gas-phase dissociative ionization e⁻ + AlH2(nBu) → AlH2 + nBu⁺ (rearranged) + 2 e⁻ / CCSD(T)//ωB97X-D3(BJ) (remark: not checked against measurements) / thermochemical threshold energy at 0 K 10.46 eV
Ru(0001)-(2×2) with 0.25 ML of O in hcp sites, surface Ru atom (bonded to O and 9 Ru, and to C of the adsorbate; 1.1 Å below the adsorbate-free surface's top heavy atom; one of 2 alike) beside reacted RuCpEt(CO)2 (split into C7H5O2Ru (on Ru) and C2H5 (on Ru)), surface coverage 0.99 nm⁻² / RPBE ΔSCF on r2SCAN+rVV10 geometries (remark: its lab check passed, but had no case like this; other products may be lower) / core-level Ru 3d5/2 binding energy (from the Fermi level, calibrated to one measured line) 280.19 eV / core-level Ru 3d5/2 binding-energy shift (relative to the substrate's own line) 0.19 eV
(2×1)-reconstructed Ge(100) carrying one Cl on every dimer atom, etch step (*Ge)GeCl3 + Cl(g) → *Ge• + GeCl4(g) (Cl• breaking the last Ge-Ge back bond; once the site has reacted with 2 Cl2), surface area of 1.28 nm² per cell / r2SCAN+rVV10 (remark: includes the strain of a crowded layer) / Ge-Cl distance at the transition state (a bond that the reaction forms) 2.92 Å / Ge-Ge distance at the transition state (a bond that the reaction breaks) 2.63 Å / lower bound on the transition state's imaginary frequency 155 cm-1
isolated neutral Ne–Ge diatomic system, lowest electronic state found, interaction energy divided by the bare nuclear Coulomb repulsion / scalar-relativistic r2SCAN (remark: not checked against measurements) / screening function (0.15 Å apart) 0.348 / screening function (0.2 Å apart) 0.266 / screening function (0.25 Å apart) 0.213 / screening function (0.3 Å apart) 0.168 / screening function (0.35 Å apart) 0.133 / screening function (0.4 Å apart) 0.106
electron-induced dipolar dissociation of gaseous NFBr into Br⁻ and NF⁺ / PBE0-D3(BJ)//ωB97X-D3(BJ) (remark: not checked against measurements) / thermochemical threshold energy at 0 K 10.66 eV
CaPtSi in P2_13, No. 198, r2SCAN-relaxed structure / DFT-PBEsol / mean Fermi velocity 5.85 ×10⁵ m/s
polar orthorhombic (Pca21) ZrO2 with Ce on 6.25% of the cation sites, (111) film at 0% biaxial strain, one quasi-random Zr30Ce2O64 cell / r2SCAN+rVV10 (remark: not checked against measurements) / mean static permittivity (at fixed strain) 26.4 / static permittivity normal to the film (at fixed strain) 26.5 / mean optical permittivity 5.19 / static permittivity along the long axis a (at fixed strain) 22.4 / static permittivity along b (at fixed strain) 28.1 / static permittivity along the polar axis c (at fixed strain) 28.8
HfN in Fm-3m, No. 225, vacancy-assisted Mn migration, substitutional on the Hf site, paired with a Hf vacancy, chemical potentials limited by the elemental phases or spontaneous vacancy formation, competing compounds neglected / DFT-r2SCAN (remark: this method missed its lab check; diffusion in real samples may be far faster) / activation energy of diffusion with equilibrium vacancies (Hf-rich) 4.58 eV / activation energy of diffusion with equilibrium vacancies (N-rich) 3.70 eV
amorphous In-Ga-Zn-O (In:Ga:Zn = 4:2:3), O atom (bonded to 2 In and 2 Ga; 2.77 Å from the defect) at an O vacancy holding one H (charge +1; as H on metal; the missing O was bonded to 3 In and 1 Zn; nearest metals In at 2.1 Å, In at 2.3 Å, Zn at 2.3 Å, In at 2.4 Å and Zn at 3.2 Å) / DFT-r2SCAN (remark: such values missed their lab check; a learned potential made the glass) / quadrupole coupling C_Q of ¹⁷O 1.97 MHz / field-gradient asymmetry η 0.56
O segregant at the Al-terminated Cu(111)/α-Al2O3(0001) coincidence interface, interfacial solute density of one atom per 0.72 nm², 13:4 surface cells in coincidence at 13.9°, Al2O3 side strained by -4.2% and -4.2% / DFT-r2SCAN (remark: not checked against measurements; an idealized interface, with no sites tried inside the Al2O3; the cell's two interfaces act on each other across the thin layer; the fracture surfaces are metastable) / free-surface segregation energy from an interstitial site in bulk Cu (negative if bound) (solute on the Cu fracture surface) -2.54 eV
V_O–F complex near the a-Al2O3/bixbyite In2O3(001) interface, 5.2 Å deep in a-Al2O3, measured from interface 1 / DFT-HSE06 (remark: one site in one model; a nearby site is lower; a lower state of another sort isn't counted; a lower structure may be missing; includes a wider rearrangement of the stack; not checked against measurements) / binding energy (positive if bound) relative to a free F atom (Fermi level at the VBM of bixbyite In2O3) 4.87 eV / binding energy (positive if bound) relative to a free F atom (Fermi level at mid-gap of bixbyite In2O3) 6.17 eV
the aqueous conversion of [Zn(S2O3)(H2O)5] (octahedral, singlet, ligand bound by 1 S) to [Zn(S2O3)(H2O)3] (tetrahedral, singlet, ligand bound by 1 S), balanced by liquid water; ligand, in any protonation state: thiosulfate / PBE0-D3(BJ)/SMD//B3LYP-D4 with no outer waters (remark: not checked against measurements) / standard Gibbs energy change at 25 °C -1.7 kJ/mol
gas-phase reaction Co(MeCp)(C2H4)2 + H2 → CoH(C2H4)2 + MeCpH / ωB97M(2)//PBE0-D3(BJ) (remark: not checked against measurements; far from the other functionals; a ground state's spin is unsure) / reaction enthalpy at 298 K 352.9 kJ/mol
CHCHCHCHCHCHCHCH(a) → CHCHCHCHCHCHCCH(a) + H(a) on the Cu(111) facet / rev-vdW-DF2 / C-H distance in the transition state (breaking bond) 1.73 Å / magnitude of the transition state's imaginary frequency (rigid slab) 1043 cm-1 / net Bader charge on the adsorbate in the transition state -1.16 e / zero-point correction to the forward barrier -0.17 eV
In-Ga-O in the amorphous phase (In:Ga at. ratio 1:2), O atom (neighbours Ga at 1.96 Å (which has 5 O), In at 2.11 Å (6 O), In at 2.11 Å (6 O); 3.52 Å from the defect) at an O vacancy holding one H (charge -1; as H on metal; the missing O was bonded to 2 In and 1 Ga; nearest metals Ga at 1.5 Å, In at 2.0 Å, In at 2.4 Å, Ga at 3.0 Å and Ga at 3.4 Å) / DFT-r2SCAN (remark: such values missed their lab check; a learned potential made the glass; metals trap two of the electrons, and in HSE06 such forms are almost never as stable as charge +1) / quadrupole coupling C_Q of ¹⁷O 4.66 MHz / field-gradient asymmetry η 0.39
solid Ru(C5Me5)2, molecular crystal, space group Cmce, 2 formula units per primitive cell, hypothetical packing copied from the Fe analogue / PBE0-D4//rev-vdW-DF2 (remark: the same calculation in rev-vdW-DF2 missed its lab check on differences between like compounds; melting and decomposition are ignored; this method overstates metal-organics' vapor pressures, on average over tenfold) / log10 of the vapor pressure in Pa (25 °C) 1.1 / log10 of the vapor pressure in Pa (75 °C) 3.2 / log10 of the vapor pressure in Pa (125 °C) 4.8 / log10 of the vapor pressure in Pa (175 °C) 6.0 / sublimation temperature at a vapor pressure of 1 Torr 320 K
Ga-Zn-O in the amorphous phase (Ga:Zn at. ratio 2:1), O atom (bonded to 3 Ga; 3.06 Å from the defect) at an O vacancy holding two H (charge +2; as one H on metal and a hydroxyl; the missing O was bonded to 3 Ga; nearest metals Ga at 1.6 Å, Ga at 2.0 Å, Ga at 2.3 Å, Zn at 3.1 Å and Ga at 3.2 Å) / DFT-r2SCAN (remark: such values missed their lab check; a learned potential made the glass) / quadrupole coupling C_Q of ¹⁷O 6.54 MHz / field-gradient asymmetry η 0.40
dissociative attachment of a free electron to WH2Cl (gas phase, products WHCl⁻ and H) / B2GP-PLYP-D3(BJ)//ωB97X-D3(BJ) (remark: not checked against measurements) / thermochemical threshold energy at 0 K 1.60 eV
TMIn precursor adsorbed on a bare (110)-oriented GaAs substrate, coverage 0.74 per nm², reacted: split into InC2H6 (on As) and CH3 (on Ga), 1 In-C bond opened / ωB97M-V//r2SCAN+rVV10 (remark: the same calculation in r2SCAN+rVV10 missed its lab check; other products may be lower) / reactive adsorption energy from the gas (negative if exothermic) -1.85 eV
Ta2AlC in P63/mmc, H migration by the interstitial mechanism / PBEsol on rescaled r2SCAN geometries (remark: not checked against measurements) / migration barrier for diffusion within the (001) plane (without zero-point energy) 0.50 eV / migration barrier for diffusion within the (001) plane (with zero-point energy from r2SCAN) 0.51 eV
reaction dmap* → CH3N(CH2)CH2CH(CH3)O* + H* on Ni(111), dmap: 1-dimethylamino-2-propoxide / r2SCAN+rVV10//rev-vdW-DF2 (remark: not checked against measurements) / reaction energy (each species adsorbed separately) 0.11 eV
non-crystalline InGaZnO4, Ga atom (bonded to 5 O; to 4 O without the defect; 2.56 Å from the defect) at an O vacancy holding two H (charge +2; as one H on metal and a hydroxyl; the missing O was bonded to 1 In and 2 Ga; nearest metals Ga at 1.9 Å, Ga at 2.1 Å, In at 2.3 Å, Zn at 2.9 Å and Zn at 3.1 Å) / LAK on r2SCAN geometries (remark: such values missed their lab check; a learned potential made the glass; includes a lasting rearrangement of the glass) / quadrupole coupling C_Q of ⁷¹Ga -29.1 MHz
La4MgIr in F-43m, r2SCAN structure / LAK + Boltzmann transport with a constant mean free path (remark: the same calculation in r2SCAN missed its lab check) / ordinary weak-field Hall coefficient at 295 K (negative if electron-like) -1.67 ×10⁻¹⁰ m³/C
hydroxylated monoclinic HfO2(-111), with 2.3 terminal OH and 2.3 bridging OH per nm², band of the Hf-O stretch of OH bonded to Hf (mixed with the torsion of OH bonded to Hf; one mode per cell) at the reacting site before the step O-H* + SiMe3Cl → O-SiMe3* + HCl, 1.3 nm² cell / DFT-PBEsol / mean length of the stretching bonds 2.049 Å